DFT results

crystal  space group  system  method  remark  result
Ir2Hg5  C2/m  -  GGA-PBEsol  -  computed band-gap energy 0.00 eV
TiSi2S6  P-31m  -  GGA-PBEsol  -  single-crystal elastic constant C33 149.4 GPa; single-crystal elastic constant C44 73.09 GPa; VRH Poisson's ratio 0.259; longitudinal acoustic velocity (polycrystalline average) 7.698 km/s; transverse sound velocity vt of the polycrystalline aggregate 4.392 km/s; Debye temperature from elastic constants 566.2 K
Ti2RuNiAl2  P-6m2, No. 187  -  SevenNet-l3i5 (machine-learned potential)  -  volume 14.4 Å³ per atom
Ra4SrO5  I4/m, No. 87  -  PET-MAD-S 1.6 (machine-learned potential)  -  softest optical mode frequency at q = 0 (negative if unstable) -42.16 cm-1
RbHgBiF6  P312, No. 149  -  PET-MAD-S 1.6 (machine-learned potential)  -  shear modulus (VRH average) 6.43 GPa; isotropic Young's modulus in the Voigt–Reuss–Hill (VRH) scheme 17.69 GPa; single-crystal elastic constant C11 47.40 GPa; single-crystal elastic constant C12 36.77 GPa; single-crystal elastic constant C13 16.72 GPa; single-crystal elastic constant C33 19.01 GPa
Pb2SnF8  C2/m  -  SevenNet-0 (machine-learned potential)  without LO-TO splitting  highest Γ-point phonon frequency 529 cm-1
Mg3Be3Se4Te2  P3m1, No. 156  -  GGA-PBEsol  -  softest optical mode frequency at q = 0 (negative if unstable) 25.27 cm-1
In2Ge2Ga2Te3Se3  Amm2, No. 38  -  HSE  -  electronic density of states near the Fermi level (within about 0.4 eV) 0.262 states/eV per atom
InAl2NAs2  Imm2  -0.75% biaxial strain in the (100) plane  HSE  -  computed band-gap energy 0.87 eV
orthorhombic YInO3  -  under biaxial strain of +0.8% in the (010) plane  HSE  -  computed smallest direct gap 4.235 eV
Li3PSe4  I-42m  -  DFT-LDA  -  static dielectric constant ε0 8.0
HfTiGe2C4  P3m1, No. 156  -  GGA-PBEsol  -  shear modulus (VRH average) 50.95 GPa; isotropic Young's modulus in the Voigt–Reuss–Hill (VRH) scheme 138.4 GPa; single-crystal elastic constant C11 288.4 GPa; single-crystal elastic constant C12 103.2 GPa; single-crystal elastic constant C13 88.31 GPa